Relaxed structures from a DFT study of Zn on Al's site next to interstitial H in Al2O3 (R-3c)

They can include metastable forms and reference structures, such as a clean host or a free molecule. Learned potentials proposed many of the starting structures, and made any amorphous part.

A periodic cell (Al75HO114Zn, charge +2, net moment 2 μB), relaxed in HSE06:
191
Lattice="4.7529 10.9763 -4.3267 7.1293 -9.6043 -4.3267 -11.8822 -1.372 -4.3267" pbc="T T T"
O -0.73 -1.479 -11.896
O 1.652 0.107 -11.897
O -0.922 1.374 -11.888
Al 0.005 -0.001 -11.056
Al -0.032 -2.726 -10.578
Al -2.377 1.367 -10.567
Al 2.377 1.371 -10.572
O -1.668 -5.377 -9.737
O -3.835 -4.114 -9.732
O 0.863 -4.097 -9.739
O -1.665 -2.852 -9.735
O 3.11 -2.878 -9.718
O 0.729 -1.26 -9.737
O -4.02 -1.244 -9.734
O 5.492 -1.22 -9.738
O -1.455 0.002 -9.732
O 3.304 0.001 -9.737
O -4.02 1.278 -9.719
O 0.731 1.256 -9.735
O 5.487 1.282 -9.74
O -1.645 2.859 -9.738
O 3.097 2.857 -9.73
O -3.833 4.108 -9.74
O 0.905 4.116 -9.719
O -1.656 5.381 -9.74
Al -4.734 -5.49 -8.885
Al -0.038 -5.492 -8.896
Al -2.374 -1.369 -8.892
Al 2.379 -1.371 -8.9
Al 7.14 -1.345 -8.897
Al 0.006 2.727 -8.902
Al 4.742 2.747 -8.888
Al -4.781 2.751 -8.902
Al -2.36 6.88 -8.904
Al 2.301 -4.122 -8.463
Al -2.376 4.118 -8.506
Al -4.742 -8.235 -8.372
Al -2.386 -4.109 -8.412
Al -4.753 0 -8.414
Al 0.006 -0.011 -8.419
Al 4.761 0.013 -8.419
Al 9.511 0.003 -8.412
Al 2.376 4.12 -8.411
Al -4.757 8.23 -8.415
O -0.926 -9.603 -7.574
O -3.104 -8.347 -7.56
O -5.481 -6.748 -7.572
O -0.738 -6.747 -7.567
O -3.301 -5.492 -7.569
O 1.434 -5.483 -7.565
O -5.476 -4.232 -7.568
O -0.74 -4.227 -7.568
O -3.109 -2.629 -7.571
O 1.646 -2.637 -7.58
O 6.405 -2.631 -7.566
O -5.676 -1.369 -7.577
O -0.922 -1.373 -7.573
O 3.844 -1.366 -7.575
O 8.584 -1.365 -7.569
O -3.107 -0.113 -7.57
O 1.657 -0.117 -7.578
O 6.405 -0.108 -7.568
O -5.479 1.486 -7.565
O -0.716 1.483 -7.579
O 4.033 1.487 -7.574
O 8.774 1.495 -7.577
O 1.454 2.744 -7.568
O 6.22 2.749 -7.583
O -5.501 3.992 -7.596
O 4.024 4.003 -7.572
O 8.779 4.007 -7.581
O -7.869 5.602 -7.578
O 1.651 5.603 -7.571
O -5.683 6.863 -7.573
O -0.925 6.882 -7.6
O -3.106 8.117 -7.566
O -3.256 2.777 -7.509
O -0.77 4.022 -7.523
O -3.104 5.55 -7.521
O 3.924 -4.175 -7.409
Al -7.129 -6.859 -6.762
Al -2.381 -6.864 -6.724
Al 2.246 -6.86 -6.69
Al -4.756 -2.739 -6.734
Al -0.003 -2.742 -6.731
Al 9.501 -2.747 -6.732
Al 4.808 -2.648 -6.686
Al -2.353 1.324 -6.742
Al -7.156 1.362 -6.735
Al 2.396 1.358 -6.733
Al 7.127 1.378 -6.729
Al -4.822 5.486 -6.749
Al 0.024 5.545 -6.746
Al 4.747 5.486 -6.73
Al -2.376 9.627 -6.735
Al 2.374 -9.616 -6.271
Al -7.129 -1.37 -6.253
Al -2.379 -1.398 -6.251
Al 2.37 -1.369 -6.269
Al -9.507 2.744 -6.25
Al 0.068 2.712 -6.26
Al -2.377 6.936 -6.252
Al -4.747 -5.482 -6.244
Al -0.038 -5.466 -6.244
Al 4.758 -5.498 -6.175
Al 7.161 -1.353 -6.244
Al -4.824 2.708 -6.247
Al 4.746 2.745 -6.249
Al 2.399 6.872 -6.249
Al 7.122 6.863 -6.242
Zn -2.412 4.143 -5.812
O 3.13 -8.1 -5.451
O 5.68 -6.868 -5.399
O 0.903 -6.846 -5.394
O -1.665 -5.6 -5.403
O 3.091 -5.588 -5.406
O 7.856 -5.616 -5.403
O -8.769 -4.019 -5.395
O -4.026 -3.998 -5.411
O 0.724 -4.006 -5.406
O 5.504 -4.01 -5.418
O -1.452 -2.751 -5.408
O 3.309 -2.773 -5.448
O -6.208 -2.735 -5.42
O -8.774 -1.494 -5.409
O -4.028 -1.476 -5.413
O 0.738 -1.495 -5.412
O 5.5 -1.479 -5.396
O -6.405 0.117 -5.416
O -1.639 0.077 -5.41
O 3.118 0.097 -5.415
O 0.945 1.346 -5.41
O -8.603 1.36 -5.41
O -3.814 1.392 -5.388
O 5.678 1.381 -5.41
O -6.447 2.623 -5.409
O 3.098 2.627 -5.41
O -4.221 4.212 -5.39
O 0.708 4.231 -5.396
O 5.47 4.224 -5.417
O 3.292 5.484 -5.409
O -1.38 5.651 -5.408
O 5.476 6.747 -5.41
O 0.765 6.782 -5.408
O 3.109 8.354 -5.409
O 0.926 9.621 -5.41
O -1.54 2.532 -5.345
Al -2.382 -4.112 -4.565
Al 2.359 -4.113 -4.553
Al -9.5 -0.016 -4.559
Al -4.763 0.002 -4.575
Al 0.023 -0.021 -4.565
Al 4.758 0.007 -4.565
Al 2.37 4.112 -4.565
Al 4.75 8.229 -4.567
Al 4.77 -8.245 -4.549
Al 2.371 -6.844 -4.056
Al -4.744 -2.729 -4.099
Al -0.003 -2.75 -4.086
Al 4.771 -2.75 -4.06
Al -2.347 1.298 -4.117
Al -7.151 1.371 -4.094
Al 2.381 1.361 -4.09
Al 0.017 5.541 -4.124
Al 4.729 5.488 -4.095
H -1.175 3.54 -4.003
O 3.833 -4.117 -3.255
O 1.658 -2.856 -3.252
O -5.483 -1.251 -3.254
O 4.023 -1.273 -3.256
O -3.299 -0.01 -3.252
O 1.648 -5.371 -3.237
O -0.92 -4.117 -3.243
O -3.101 -2.851 -3.25
O -0.723 -1.264 -3.244
O 1.459 -0.006 -3.242
O -5.501 1.263 -3.248
O -0.723 1.256 -3.227
O 4.023 1.252 -3.25
O 1.646 2.841 -3.241
O -0.896 4.07 -3.222
O 3.817 4.112 -3.248
O 1.631 5.373 -3.244
O -3.139 2.713 -3.062
Al -2.374 -1.378 -2.402
Al 2.382 -1.374 -2.403
Al 0.067 2.672 -2.322
Al 0.001 -0.031 -1.917
O 0.929 -1.385 -1.082
O -1.645 -0.111 -1.078
O 0.728 1.457 -1.058

A periodic cell (Al75HO114Zn, charge +1, net moment 1 μB), relaxed in HSE06:
191
Lattice="4.7529 10.9763 -4.3267 7.1293 -9.6043 -4.3267 -11.8822 -1.372 -4.3267" pbc="T T T"
O -0.73 -1.476 -11.895
O 1.652 0.108 -11.89
O -0.922 1.377 -11.887
Al 0.003 0 -11.051
Al -0.021 -2.73 -10.571
Al -2.38 1.374 -10.565
Al 2.375 1.37 -10.565
O -1.657 -5.373 -9.734
O -3.835 -4.119 -9.736
O 0.869 -4.083 -9.726
O 3.115 -2.874 -9.724
O -1.664 -2.85 -9.736
O -4.027 -1.254 -9.739
O 0.728 -1.256 -9.732
O 5.49 -1.23 -9.745
O -1.458 0.003 -9.733
O 3.301 -0.001 -9.732
O -4.027 1.268 -9.729
O 0.726 1.261 -9.731
O 5.487 1.275 -9.74
O -1.654 2.858 -9.728
O 3.1 2.856 -9.729
O -3.832 4.118 -9.732
O 0.914 4.118 -9.729
O -1.651 5.377 -9.731
Al -4.746 -5.489 -8.888
Al -0.013 -5.48 -8.899
Al -2.38 -1.369 -8.897
Al 2.379 -1.382 -8.894
Al 7.137 -1.349 -8.9
Al -0.003 2.744 -8.9
Al 4.744 2.739 -8.886
Al -4.766 2.753 -8.902
Al -2.367 6.869 -8.904
Al -4.747 -8.226 -8.36
Al -2.383 -4.112 -8.413
Al 2.366 -4.126 -8.399
Al -4.756 -0.001 -8.419
Al 0.005 -0.005 -8.413
Al 4.755 -0.004 -8.416
Al 9.51 0.004 -8.412
Al -2.381 4.122 -8.416
Al 2.378 4.117 -8.413
Al -4.754 8.23 -8.412
O -0.925 -9.601 -7.57
O -3.104 -8.348 -7.555
O -5.484 -6.746 -7.562
O -0.738 -6.746 -7.568
O -3.302 -5.489 -7.569
O 1.433 -5.49 -7.559
O -5.485 -4.233 -7.578
O -0.74 -4.224 -7.563
O -3.109 -2.628 -7.575
O 1.651 -2.637 -7.566
O 6.409 -2.64 -7.575
O -5.674 -1.372 -7.583
O -0.923 -1.371 -7.573
O 3.839 -1.387 -7.578
O 8.583 -1.363 -7.571
O -3.108 -0.109 -7.571
O 1.655 -0.117 -7.572
O 6.402 -0.112 -7.575
O -5.487 1.479 -7.57
O -0.725 1.485 -7.572
O 4.033 1.481 -7.572
O 8.775 1.494 -7.58
O 1.46 2.74 -7.571
O 6.221 2.746 -7.585
O -5.505 3.998 -7.604
O -0.734 4.008 -7.552
O 4.024 4 -7.57
O 8.78 4.007 -7.571
O -7.867 5.606 -7.578
O 1.654 5.605 -7.577
O -5.681 6.865 -7.571
O -0.916 6.886 -7.611
O -3.104 8.129 -7.572
O 4.011 -4.288 -7.531
O -3.291 2.757 -7.539
O -3.105 5.59 -7.54
Al 0.013 5.526 -6.766
Al -7.132 -6.853 -6.725
Al -2.381 -6.86 -6.725
Al 2.248 -6.862 -6.678
Al 4.755 -2.762 -6.741
Al -4.759 -2.743 -6.742
Al 0 -2.74 -6.731
Al 9.504 -2.738 -6.729
Al -7.149 1.362 -6.733
Al -2.372 1.359 -6.746
Al 2.388 1.359 -6.731
Al 7.129 1.371 -6.732
Al -4.801 5.487 -6.735
Al 4.749 5.485 -6.727
Al -2.377 9.621 -6.732
Al 2.372 -9.62 -6.273
Al -7.131 -1.372 -6.258
Al -2.378 -1.386 -6.256
Al 2.385 -1.381 -6.252
Al 7.13 -1.373 -6.25
Al -4.808 2.716 -6.273
Al 0.042 2.735 -6.276
Al -2.376 6.913 -6.273
Al 2.402 6.871 -6.255
Al -4.753 -5.482 -6.246
Al -0.035 -5.467 -6.246
Al 4.711 -5.474 -6.227
Al -9.496 2.75 -6.246
Al 4.75 2.742 -6.248
Al 7.124 6.864 -6.242
O -1.337 5.649 -5.451
O 3.128 -8.109 -5.449
O 0.896 -6.853 -5.392
O 5.675 -6.851 -5.408
O -1.661 -5.598 -5.404
O 3.075 -5.607 -5.387
O 7.871 -5.617 -5.385
O -8.774 -4.009 -5.402
O -4.023 -3.996 -5.419
O 0.722 -4.004 -5.403
O 5.501 -4.028 -5.432
O 3.305 -2.754 -5.407
O -6.208 -2.737 -5.424
O -1.454 -2.744 -5.409
O -8.776 -1.488 -5.407
O -4.028 -1.473 -5.417
O 0.736 -1.489 -5.408
O 5.482 -1.496 -5.413
O -6.405 0.113 -5.415
O -1.637 0.091 -5.411
O 3.113 0.103 -5.413
O -8.598 1.362 -5.405
O -3.817 1.393 -5.39
O 0.935 1.364 -5.409
O 5.675 1.373 -5.415
O -6.439 2.621 -5.413
O 3.104 2.627 -5.408
O -4.255 4.214 -5.428
O 0.73 4.231 -5.403
O 5.476 4.222 -5.419
O 3.297 5.484 -5.41
O 0.781 6.789 -5.412
O 5.474 6.751 -5.41
O 3.113 8.357 -5.412
O 0.926 9.619 -5.413
O -1.567 2.57 -5.344
Zn -2.469 4.242 -5.027
Al 4.772 -8.231 -4.552
Al -2.381 -4.11 -4.569
Al 2.367 -4.105 -4.558
Al -9.497 -0.013 -4.55
Al -4.763 0.004 -4.578
Al 0.027 -0.012 -4.568
Al 4.759 -0.007 -4.574
Al 2.382 4.108 -4.563
Al 4.753 8.23 -4.562
Al 2.374 -6.835 -4.051
Al -4.746 -2.728 -4.106
Al -0.001 -2.747 -4.086
Al 4.752 -2.743 -4.089
Al -2.342 1.294 -4.12
Al -7.148 1.376 -4.094
Al 2.386 1.364 -4.089
Al 4.737 5.492 -4.094
Al 0.054 5.557 -4.138
H -0.913 3.43 -4.01
O -3.099 -2.849 -3.255
O -5.482 -1.251 -3.255
O -3.297 -0.011 -3.255
O 1.644 -5.368 -3.232
O -0.92 -4.116 -3.244
O 3.833 -4.117 -3.248
O 1.65 -2.854 -3.243
O -0.725 -1.26 -3.245
O 4.026 -1.263 -3.248
O 1.459 -0.004 -3.242
O -5.499 1.262 -3.245
O -0.717 1.261 -3.224
O 4.027 1.254 -3.249
O 1.662 2.837 -3.228
O -0.791 4.037 -3.244
O 3.825 4.113 -3.247
O 1.652 5.378 -3.244
O -3.138 2.7 -3.064
Al -2.374 -1.378 -2.402
Al 2.384 -1.375 -2.402
Al 0.083 2.67 -2.289
Al 0.001 -0.031 -1.918
O 0.926 -1.38 -1.078
O -1.646 -0.106 -1.079
O 0.728 1.453 -1.047

A periodic cell (Al75HO114Zn), relaxed in HSE06:
191
Lattice="4.7529 10.9763 -4.3267 7.1293 -9.6043 -4.3267 -11.8822 -1.372 -4.3267" pbc="T T T"
O -0.73 -1.477 -11.896
O 1.654 0.108 -11.891
O -0.923 1.372 -11.887
Al 0.002 0.001 -11.051
Al -0.023 -2.727 -10.573
Al -2.381 1.37 -10.572
Al 2.377 1.371 -10.567
O -1.655 -5.372 -9.736
O -3.836 -4.121 -9.737
O 0.86 -4.074 -9.728
O 3.105 -2.86 -9.731
O -1.668 -2.848 -9.737
O -4.029 -1.258 -9.734
O 0.726 -1.253 -9.734
O 5.486 -1.239 -9.74
O -1.458 0.001 -9.732
O 3.297 0 -9.733
O -4.028 1.266 -9.728
O 0.727 1.263 -9.735
O 5.478 1.267 -9.736
O -1.654 2.856 -9.732
O 3.102 2.856 -9.732
O -3.833 4.118 -9.733
O 0.918 4.117 -9.733
O -1.65 5.376 -9.733
Al -4.757 -5.496 -8.898
Al -0.005 -5.477 -8.897
Al -2.382 -1.368 -8.89
Al 2.377 -1.377 -8.891
Al 7.134 -1.35 -8.899
Al -0.005 2.743 -8.903
Al 4.751 2.745 -8.894
Al -4.765 2.752 -8.901
Al -2.37 6.864 -8.898
Al -4.757 -8.231 -8.364
Al -2.383 -4.114 -8.413
Al 2.368 -4.118 -8.4
Al -4.753 0.001 -8.414
Al 0.001 -0.004 -8.413
Al 4.751 0 -8.414
Al 9.508 0.007 -8.412
Al -2.382 4.119 -8.41
Al 2.378 4.117 -8.417
Al -4.752 8.23 -8.412
O -0.921 -9.602 -7.57
O -3.104 -8.348 -7.558
O -5.483 -6.747 -7.561
O -0.736 -6.748 -7.573
O -3.302 -5.489 -7.572
O 1.438 -5.489 -7.564
O -5.486 -4.233 -7.581
O -0.741 -4.226 -7.565
O -3.109 -2.63 -7.573
O 1.644 -2.628 -7.566
O 6.412 -2.633 -7.576
O -5.673 -1.373 -7.578
O -0.924 -1.372 -7.571
O 3.834 -1.372 -7.571
O 8.585 -1.364 -7.57
O -3.106 -0.107 -7.568
O 1.651 -0.113 -7.571
O 6.401 -0.11 -7.573
O -5.49 1.481 -7.573
O -0.723 1.481 -7.58
O 4.026 1.482 -7.572
O 8.778 1.486 -7.565
O 1.462 2.74 -7.575
O 6.205 2.743 -7.568
O -5.509 4.001 -7.613
O -0.727 4.006 -7.568
O 4.022 4.003 -7.575
O 8.778 4.005 -7.568
O -7.868 5.606 -7.582
O -3.107 5.596 -7.553
O 1.652 5.605 -7.581
O -5.683 6.866 -7.576
O -0.915 6.881 -7.605
O -3.103 8.126 -7.572
O 4 -4.214 -7.526
O -3.294 2.753 -7.546
Al 0.004 5.514 -6.761
Al -7.135 -6.859 -6.727
Al -2.376 -6.858 -6.729
Al 2.367 -6.867 -6.725
Al 4.752 -2.755 -6.737
Al -4.757 -2.745 -6.738
Al -0.004 -2.744 -6.73
Al 9.504 -2.739 -6.73
Al -7.144 1.364 -6.73
Al -2.365 1.364 -6.715
Al 2.386 1.361 -6.73
Al 7.128 1.372 -6.73
Al -4.8 5.488 -6.739
Al 4.754 5.483 -6.736
Al -2.372 9.615 -6.73
Al -4.754 -5.485 -6.251
Al -0.003 -5.487 -6.251
Al 4.695 -5.511 -6.298
Al -7.127 -1.372 -6.253
Al 7.131 -1.373 -6.251
Al -4.799 2.724 -6.27
Al 0.037 2.734 -6.283
Al 4.753 2.741 -6.253
Al -2.377 6.89 -6.26
Al 2.398 6.872 -6.259
Al 2.376 -9.599 -6.249
Al -2.378 -1.374 -6.247
Al 2.378 -1.379 -6.247
Al -9.493 2.749 -6.248
Al 7.125 6.861 -6.25
O -4.26 4.241 -5.458
O 3.092 -8.131 -5.386
O 0.912 -6.862 -5.407
O 5.691 -6.854 -5.4
O -1.652 -5.6 -5.409
O 3.087 -5.607 -5.393
O 7.879 -5.617 -5.385
O -8.775 -4.008 -5.405
O -4.023 -4 -5.42
O 0.725 -4.003 -5.406
O 5.495 -4.04 -5.445
O -6.208 -2.741 -5.42
O -1.455 -2.744 -5.409
O 3.299 -2.742 -5.393
O -8.774 -1.488 -5.405
O -4.028 -1.477 -5.412
O 0.728 -1.483 -5.405
O 5.484 -1.496 -5.411
O -6.4 0.112 -5.411
O -1.651 0.097 -5.399
O 3.112 0.105 -5.409
O -8.593 1.362 -5.406
O -3.825 1.393 -5.403
O 0.938 1.364 -5.41
O 5.673 1.369 -5.409
O -6.436 2.623 -5.416
O -1.549 2.566 -5.376
O 3.107 2.628 -5.408
O 0.739 4.23 -5.413
O 5.474 4.223 -5.42
O 3.297 5.485 -5.414
O -1.355 5.61 -5.445
O 0.774 6.787 -5.415
O 5.474 6.751 -5.417
O 3.112 8.356 -5.413
O 0.925 9.614 -5.41
Zn -2.508 4.193 -4.879
Al 4.751 -8.225 -4.568
Al -2.377 -4.113 -4.574
Al 2.374 -4.118 -4.565
Al -4.75 0.01 -4.566
Al -0.001 0.002 -4.566
Al 4.759 -0.008 -4.569
Al 2.382 4.108 -4.565
Al 4.752 8.231 -4.565
Al -9.493 -0.01 -4.549
Al 2.374 -6.863 -4.084
Al 4.749 -2.75 -4.094
Al -4.748 -2.729 -4.1
Al 0.002 -2.743 -4.088
Al -7.134 1.378 -4.089
Al -2.381 1.392 -4.059
Al 2.383 1.361 -4.088
Al 4.737 5.491 -4.101
Al 0.048 5.559 -4.145
H -0.861 3.441 -4.024
O -3.099 -2.849 -3.256
O -0.757 4.045 -3.253
O 1.648 -5.378 -3.241
O -0.919 -4.116 -3.248
O 3.834 -4.119 -3.246
O 1.65 -2.857 -3.242
O -5.48 -1.254 -3.248
O -0.726 -1.26 -3.241
O 4.029 -1.264 -3.245
O -3.299 0.001 -3.243
O 1.46 -0.006 -3.241
O -5.487 1.261 -3.247
O -0.709 1.265 -3.221
O 4.027 1.253 -3.246
O -3.106 2.811 -3.172
O 1.666 2.836 -3.227
O 3.826 4.114 -3.249
O 1.654 5.38 -3.249
Al -2.38 -1.368 -2.406
Al 2.384 -1.376 -2.403
Al 0.083 2.669 -2.283
Al -0.001 -0.028 -1.92
O 0.926 -1.379 -1.079
O -1.648 -0.107 -1.077
O 0.737 1.449 -1.046

A periodic cell (Al75HO114Zn, charge +2, net moment 2 μB), relaxed in DD-r2SCAN (32.2% exact exchange):
191
Lattice="4.7188 10.8976 -4.2966 7.0782 -9.5354 -4.2966 -11.797 -1.3622 -4.2966" pbc="T T T"
O -0.724 -1.469 -11.813
O 1.64 0.104 -11.813
O -0.916 1.362 -11.806
Al 0.005 -0.002 -10.978
Al -0.031 -2.709 -10.506
Al -2.358 1.354 -10.496
Al 2.361 1.358 -10.498
O -1.656 -5.342 -9.667
O -3.807 -4.086 -9.663
O 0.856 -4.073 -9.673
O 3.087 -2.86 -9.651
O -1.652 -2.833 -9.667
O 0.726 -1.256 -9.668
O -3.989 -1.237 -9.664
O 5.454 -1.213 -9.668
O -1.443 -0.001 -9.664
O 3.279 -0.003 -9.667
O 0.728 1.245 -9.667
O -3.989 1.269 -9.65
O 5.445 1.272 -9.669
O -1.631 2.836 -9.671
O 3.074 2.835 -9.661
O -3.805 4.077 -9.673
O 0.897 4.085 -9.651
O -1.643 5.342 -9.672
Al -0.038 -5.458 -8.831
Al -4.699 -5.45 -8.82
Al -2.356 -1.361 -8.83
Al 2.364 -1.365 -8.834
Al 7.09 -1.336 -8.831
Al -4.746 2.729 -8.838
Al 0.008 2.704 -8.839
Al 4.706 2.726 -8.822
Al -2.343 6.829 -8.838
Al -2.358 4.086 -8.454
Al -2.367 -4.081 -8.352
Al 2.277 -4.099 -8.416
Al -4.718 -0.001 -8.355
Al 0.009 -0.015 -8.361
Al 4.727 0.012 -8.36
Al 9.443 0.001 -8.352
Al 2.359 4.089 -8.352
Al -4.721 8.169 -8.355
Al -4.709 -8.18 -8.315
O -0.918 -9.536 -7.519
O -3.082 -8.288 -7.507
O -5.443 -6.703 -7.522
O -0.732 -6.702 -7.513
O -3.276 -5.454 -7.515
O 1.43 -5.449 -7.511
O -5.438 -4.202 -7.513
O -0.733 -4.198 -7.514
O -3.086 -2.613 -7.517
O 1.641 -2.627 -7.524
O 6.357 -2.612 -7.509
O -5.632 -1.359 -7.52
O -0.912 -1.368 -7.52
O 3.819 -1.358 -7.52
O 8.524 -1.356 -7.514
O -3.083 -0.115 -7.518
O 1.646 -0.12 -7.522
O 6.359 -0.107 -7.513
O -5.438 1.474 -7.51
O -0.709 1.468 -7.528
O 4.002 1.474 -7.519
O 8.711 1.48 -7.52
O 1.444 2.722 -7.514
O 6.171 2.727 -7.521
O -3.229 2.758 -7.457
O -5.46 3.962 -7.543
O -0.769 3.993 -7.467
O 3.993 3.974 -7.517
O 8.716 3.978 -7.528
O -3.079 5.505 -7.467
O -7.812 5.559 -7.524
O 1.639 5.561 -7.517
O -5.64 6.812 -7.52
O -0.917 6.831 -7.543
O -3.083 8.057 -7.511
O 3.909 -4.158 -7.381
Al -7.077 -6.811 -6.716
Al -2.364 -6.817 -6.675
Al -4.721 -2.72 -6.684
Al 0.001 -2.725 -6.682
Al 9.434 -2.729 -6.683
Al -2.334 1.312 -6.7
Al 2.38 1.345 -6.684
Al -7.103 1.352 -6.685
Al 7.075 1.368 -6.679
Al -4.785 5.444 -6.703
Al 4.716 5.444 -6.683
Al 0.025 5.504 -6.693
Al -2.356 9.557 -6.685
Al 2.232 -6.816 -6.63
Al 4.773 -2.622 -6.628
Al 2.359 -9.54 -6.216
Al -4.713 -5.443 -6.201
Al -0.037 -5.429 -6.2
Al -7.077 -1.361 -6.206
Al -2.36 -1.393 -6.208
Al 2.36 -1.365 -6.217
Al 7.112 -1.344 -6.199
Al -9.439 2.723 -6.207
Al -4.789 2.686 -6.202
Al 0.069 2.689 -6.216
Al 4.713 2.724 -6.204
Al 2.383 6.822 -6.205
Al 7.072 6.812 -6.202
Al -2.358 6.885 -6.204
Al 4.74 -5.454 -6.127
Zn -2.389 4.108 -5.797
O 3.093 -8.039 -5.4
O 0.894 -6.795 -5.353
O 5.632 -6.826 -5.37
O -1.653 -5.56 -5.365
O 7.796 -5.577 -5.366
O 3.079 -5.543 -5.383
O -8.705 -3.993 -5.356
O -3.996 -3.971 -5.371
O 0.723 -3.979 -5.368
O 5.468 -3.979 -5.382
O -6.162 -2.716 -5.378
O -1.44 -2.734 -5.369
O 3.294 -2.746 -5.4
O -8.71 -1.484 -5.367
O -3.995 -1.466 -5.372
O 0.736 -1.487 -5.372
O 5.465 -1.464 -5.353
O -6.357 0.114 -5.374
O -1.621 0.069 -5.376
O 3.098 0.096 -5.374
O -8.542 1.35 -5.371
O 0.939 1.334 -5.372
O -3.784 1.378 -5.353
O 5.637 1.37 -5.368
O -6.399 2.603 -5.371
O 3.077 2.609 -5.37
O -4.185 4.176 -5.352
O 0.702 4.199 -5.358
O 5.432 4.193 -5.377
O 3.267 5.444 -5.37
O -1.375 5.607 -5.363
O 0.76 6.733 -5.368
O 5.438 6.697 -5.373
O 3.088 8.292 -5.37
O 0.919 9.551 -5.37
O -1.528 2.509 -5.315
Al 4.723 -8.189 -4.52
Al -2.364 -4.084 -4.531
Al 2.349 -4.08 -4.525
Al -9.432 -0.016 -4.524
Al -4.727 0.001 -4.537
Al 0.029 -0.026 -4.531
Al 4.726 0.008 -4.527
Al 2.354 4.082 -4.532
Al 4.717 8.168 -4.535
Al -4.709 -2.709 -4.067
Al -0.001 -2.733 -4.056
Al -2.32 1.276 -4.107
Al -7.098 1.359 -4.063
Al 2.367 1.351 -4.061
Al 4.696 5.447 -4.067
Al 0.015 5.502 -4.093
Al 2.355 -6.806 -4.03
Al 4.731 -2.724 -4.03
H -1.162 3.52 -3.974
O 1.64 -5.336 -3.218
O -0.912 -4.09 -3.219
O 3.809 -4.089 -3.232
O -3.078 -2.831 -3.225
O 1.647 -2.836 -3.226
O -0.717 -1.257 -3.221
O 3.997 -1.26 -3.224
O -5.441 -1.242 -3.226
O -3.27 -0.003 -3.226
O 1.45 -0.007 -3.218
O -0.717 1.246 -3.207
O 3.995 1.245 -3.224
O -5.459 1.256 -3.223
O 1.634 2.819 -3.218
O -0.887 4.043 -3.198
O 3.791 4.082 -3.224
O 1.618 5.334 -3.219
O -3.106 2.706 -3.074
Al -2.357 -1.367 -2.382
Al 2.366 -1.365 -2.382
Al 0.068 2.65 -2.307
Al 0.001 -0.032 -1.903
O 0.922 -1.376 -1.073
O -1.634 -0.11 -1.07
O 0.723 1.445 -1.051
